Computed values

The (100) surface plane of Rb5H3Cl2 [C2/m, monoclinic] (6.2 Å thick film) was studied in r2SCAN+D3(BJ)-ATM+SOC (remark: doubtful: it includes the strain energy of another functional's geometry), where its surface formation energy equals 0.35 J/m2.
Within HSE03, a (100)-cut slab of Y5P4S (~9 Å slab cut parallel to the {310} planes of the cubic parent structure) is found to have a theoretical VBM–CBM gap of 0.00 eV.
AlNb2Zr [P4/mmm, tetragonal] was studied in GGA-PBEsol, where its electronic density of states near the Fermi level (within about 0.4 eV) equals 0.948 states/eV per atom.
Within MS0, the point defect Ta_Hf (site 4 of 4) in Hf7C3 [R-3m, rhombohedral] (substitution level 1/28) is found to have an electronic density of states near the Fermi level (within about 0.4 eV) of 0.571 states/eV per atom.
Within r2SCAN+SOC, the (010) surface plane of Y6C2NTe3 [C2/m, monoclinic] (5.6 Å thick film) is found to have an electronic density of states near the Fermi level (within about 0.2 eV) of 0.515 states/eV per atom.
A (100) film of Mg2Ag2In (about 8 Å thick (on the ordered crystal's own axes)) was studied in HISS, where its work function φ equals 3.84 eV.
Within WC, the (10-10) surface plane of Al3PdSc3Si2 [P-62m, hexagonal] (17.1 Å thick film) is found to have a work function φ of 2.94 eV.
Cu3Ag [P4/mmm, tetragonal] was studied in r2SCAN+SOC, where its electronic density of states near the Fermi level (within about 0.4 eV) equals 0.279 states/eV per atom.
Within LAK, Mg14GaSn [Amm2] is found to have an electronic density of states near the Fermi level (within about 0.4 eV) of 0.347 states/eV per atom.
The neutral point defect C_i in Sn2Ga3PtY3 [P31m, trigonal] (27-atom supercell) was studied in GGA-PBEsol, where its electronic density of states near the Fermi level (within about 0.4 eV) equals 0.416 states/eV per atom.
The (101) surface plane of AlMn3Cr2 [P4/mmm, tetragonal] (10.6 Å thick film) was studied in PET-OMat-S (machine-learned potential), where its surface formation energy equals 2.83 J/m2.
In substituting for Ta in L12 TaRh3 [Pm-3m] (1 in 8) was studied in r2SCAN+SOC, where its electronic density of states near the Fermi level (within about 0.4 eV) equals 0.628 states/eV per atom.
The point defect Si_C in Zr8C3N4O [R-3m, rhombohedral] (substitution level 1/6) was studied in PET-OMat-S (machine-learned potential), where its substitutional energy equals 3.24 eV.
The (001) surface plane of OsSc4Cl4 [C2/c, monoclinic] (12.1 Å thick film) was studied in GGA-PBEsol, where its valence band maximum below the vacuum level equals 3.38 eV.
Within rVV10, the neutral point defect Va_Sn (site 4 of 4) in Sn8GeSi7 [P-4, tetragonal] (32-atom supercell) is found to have a theoretical E_gap (HOMO-LUMO) of 0.000 eV.
Within DFT-LDA, the (010) surface plane of AlGa2AsSe3 [Cm, monoclinic] (7.7 Å thick film) (remark: doubtful: the cells may differ in a second way, such as a distortion that only some of them made, so their differences needn't come from the stated change) is found to have a conduction band minimum below the vacuum level of 4.32 eV.